First-principles data

Formula	Space group	Case	Functional	Remark	Result
monoclinic HfO2	P21/c	La on Hf's site next to interstitial Cu, charge -1, spin 1/2, about C1 symmetry, nucleus: La with 7 O at 2.24 to 2.46 Å, part of the defect, 3.05 Å from the atom with the most spin	DD-PBE0 on HSE06 geometries	this charge is never the stable one	net spin on the atom (in its Voronoi cell) 0.000 electrons
w-aluminium nitride	-	complex formed by a S-on-N substitution and a Li-on-Al substitution (SN–LiAl), charge +1, spin 1, about Cs symmetry, nucleus: S with 3 Al at 2.22 to 2.25 Å and 1 Li at 2.27 Å, part of the defect, 3.03 Å from the atom with the most spin	hybrid DFT (HSE06)	-	net spin on the atom (in its Voronoi cell) 0.114 electrons; net s spin on the atom (in its PAW sphere) 0.012 electrons; net p spin on the atom (in its PAW sphere) 0.078 electrons; net d spin on the atom (in its PAW sphere) 0.001 electrons
wurtzite GaN	P63mc	F on N's site next to P on N's site, charge +1, spin 1/2, about C1 symmetry, nucleus: P with 4 Ga at 2.22 to 2.25 Å, part of the defect, 2.23 Å from the atom with the most spin	DD-PBE0 on HSE06 geometries	this charge is never the stable one	net spin on the atom (in its Voronoi cell) 0.026 electrons
3C-carborundum	F-43m	Ni-on-Si substitution (NiSi), 3C polytype, charge 0, spin 1, about Cs symmetry, nucleus: Ni with 4 C at 1.95 to 1.96 Å, part of the defect and with the most spin	hybrid DFT (HSE06)	-	net spin on the atom (in its Voronoi cell) 1.331 electrons; net s spin on the atom (in its PAW sphere) 0.004 electrons; net p spin on the atom (in its PAW sphere) 0.063 electrons; net d spin on the atom (in its PAW sphere) 1.162 electrons
α-aluminum(III) oxide	-	complex formed by an O self-interstitial and a La-on-Al substitution (O_i–La_Al), charge +1, spin 1/2, about C1 symmetry, nucleus: La with 11 O at 2.12 to 3.04 Å, part of the defect, 2.56 Å from the atom with the most spin	PBEsol on HSE06 geometries	-	net spin on the atom (in its Voronoi cell) 0.000 electrons
diamond (carbon)	-	complex formed by a C self-interstitial and a substitutional S atom (C_i–S_C), charge +1, spin 1/2, about C1 symmetry, nucleus: C with 3 C at 1.33 to 1.47 Å and 1 S at 1.73 Å, part of the defect, 1.33 Å from the atom with the most spin	r2SCAN on HSE06 geometries	-	net spin on the atom (in its Voronoi cell) -0.002 electrons
low quartz (silicon(IV) oxide)	-	complex formed by a Sn-on-Si substitution and a Mg-on-Si substitution (SnSi–MgSi), charge -1, spin 1/2, about C1 symmetry, nucleus: Si with 4 O at 1.60 to 1.63 Å, 3.37 Å from the atom with the most spin	PBEsol on HSE06 geometries	HSE06, which gave the structure, may spread the hole too far	net spin on the atom (in its Voronoi cell) 0.005 electrons
zinc-blende gallium monophosphide	-	Sn-on-P substitution (SnP), charge 0, spin 1/2, about C1 symmetry, nucleus: P with 4 Ga at 2.35 to 2.37 Å, 3.84 Å from the atom with the most spin	r2SCAN on HSE06 geometries	-	net spin on the atom (in its Voronoi cell) 0.043 electrons
A-lanthanum sesquioxide	-	complex formed by a La vacancy and a Hf-on-La substitution (VLa–HfLa), charge -3, spin 1/2, about C1 symmetry, nucleus: La with 7 O at 2.32 to 2.76 Å, 6.77 Å from the atom with the most spin	r2SCAN on HSE06 geometries	not fully relaxed; probably depends on the cell's size	net spin on the atom (in its Voronoi cell) 0.007 electrons
diamond cubic Si	Fd-3m	Sb on Si's site next to Te on Si's site, charge 0, spin 1/2, about C3v symmetry, nucleus: Si with 4 Si at 2.36 Å, 4.46 Å from the atom with the most spin, mean of 3 alike	PBEsol on HSE06 geometries	the cell is far too small for this state	net spin on the atom (in its Voronoi cell) 0.003 electrons
diamond-cubic Ge	Fd-3m	interstitial Ti, at the measured lattice, charge +1, spin 3/2, about Td symmetry, nucleus: Ge with 4 Ge at 2.43 to 2.45 Å, 5.0 Å from the atom with the most spin, mean of 4 alike	hybrid DFT (HSE06)	-	net spin on the atom (in its Voronoi cell) 0.005 electrons; net s spin on the atom (in its PAW sphere) 0.004 electrons; net p spin on the atom (in its PAW sphere) -0.003 electrons; net d spin on the atom (in its PAW sphere) 0.001 electrons
zinc-blende gallium monoarsenide	F-43m	complex formed by an O-on-As substitution and a B-on-Ga substitution (OAs–BGa), charge 0, spin 1/2, about C3v symmetry, nucleus: Ga with 4 As at 2.46 Å, 7.62 Å from the atom with the most spin, mean of 3 alike	PBEsol on HSE06 geometries	this charge is never the stable one	net spin on the atom (in its Voronoi cell) 0.006 electrons
hafnium zirconate (HfZrO4)	Pc	complex formed by an Y-on-Hf substitution and a F-on-O substitution (YHf–FO), polar orthorhombic phase, Hf and Zr in alternate (001) planes, charge -1, spin 1/2, on the O site with 1 Hf and 2 Zr at a mean 2.11 Å, about C1 symmetry, nucleus: Y with 7 O at 2.15 to 3.00 Å and 1 F at 2.32 Å, part of the defect, 3.9 Å from the atom with the most spin	hybrid DFT (HSE06)	this charge is never the stable one	net spin on the atom (in its Voronoi cell) 0.001 electrons; net d spin on the atom (in its PAW sphere) 0.001 electrons
zinc-blende indium monophosphide	F-43m	Au-on-In substitution (AuIn), charge +1, spin 3/2, about Td symmetry, nucleus: Au with 4 P at 2.45 to 2.46 Å, part of the defect and with the most spin	r2SCAN on HSE06 geometries	the ground state is unsure	net spin on the atom (in its Voronoi cell) 0.436 electrons
tetragonal hafnium(IV) silicate (HfSiO4)	I41/amd	complex formed by an O vacancy and a Ti-on-Hf substitution (VO–TiHf), charge -2, spin 1, about Cs symmetry, nucleus: Ti with 6 O at 2.21 to 2.55 Å, part of the defect and with the most spin	hybrid DFT (HSE06)	-	net spin on the atom (in its Voronoi cell) 1.653 electrons; net s spin on the atom (in its PAW sphere) 0.009 electrons; net p spin on the atom (in its PAW sphere) 0.011 electrons; net d spin on the atom (in its PAW sphere) 1.490 electrons
tetragonal rutile tin(IV) oxide	-	In-on-Sn substitution (InSn), charge 0, spin 1/2, about Cs symmetry, nucleus: Sn with 6 O at 1.99 to 2.15 Å, 2.15 Å from the atom with the most spin	hybrid DFT (HSE06)	-	net spin on the atom (in its Voronoi cell) -0.006 electrons; net s spin on the atom (in its PAW sphere) -0.003 electrons; net p spin on the atom (in its PAW sphere) -0.006 electrons; net d spin on the atom (in its PAW sphere) -0.003 electrons; net f spin on the atom (in its PAW sphere) 0.001 electrons
tetragonal zirconium(IV) silicate (ZrSiO4)	I41/amd	complex formed by an Y-on-Zr substitution and a F-on-O substitution (YZr–FO), charge +1, spin 1/2, about C1 symmetry, nucleus: O with 1 Si at 1.66 Å and 2 Zr at 2.23 to 2.28 Å, 2.44 Å from the atom with the most spin	r2SCAN on HSE06 geometries	-	net spin on the atom (in its Voronoi cell) 0.276 electrons
monoclinic zirconium(IV) oxide	-	complex formed by a Si-on-Zr substitution and a Ge-on-Zr substitution (SiZr–GeZr), charge +1, spin 1/2, about C1 symmetry, nucleus: Si with 4 O at 1.64 to 1.68 Å, part of the defect, 2.84 Å from the atom with the most spin	r2SCAN on HSE06 geometries	-	net spin on the atom (in its Voronoi cell) -0.005 electrons
C-type yttrium sesquioxide	-	Co-on-Y substitution (CoY), charge -2, spin 1, on the Y site with 6 O at a mean 2.28 Å, about C1 symmetry, nucleus: Y with 6 O at 2.23 to 2.34 Å, 3.28 Å from the atom with the most spin	hybrid DFT (HSE06)	-	net spin on the atom (in its Voronoi cell) -0.038 electrons; net s spin on the atom (in its PAW sphere) -0.002 electrons; net p spin on the atom (in its PAW sphere) -0.006 electrons; net d spin on the atom (in its PAW sphere) -0.021 electrons; net f spin on the atom (in its PAW sphere) -0.001 electrons
tetragonal strontium titanium trioxide	-	Pt-on-Ti substitution (PtTi), charge -1, spin 1/2, about C1 symmetry, nucleus: Pt with 6 O at 2.00 to 2.17 Å, part of the defect and with the most spin	hybrid DFT (HSE06)	some of the distortion may be the host's own	net spin on the atom (in its Voronoi cell) 0.608 electrons; net s spin on the atom (in its PAW sphere) 0.009 electrons; net p spin on the atom (in its PAW sphere) 0.001 electrons; net d spin on the atom (in its PAW sphere) 0.604 electrons